At the r2SCAN level, orthorhombic TlGa₃ (Pmmn) shows a net moment of 0.0 μB/atom.
At the PBE level, Ti2Co (I4/mcm) shows a net moment of 0.0 μB/atom.
At the r2SCAN level, Hg (P6/mmm) shows a net moment of 0.0 μB/atom.
According to r2SCAN, orthorhombic CsCuNiF₆ (Imma) has a net moment of 0.0 μB/atom.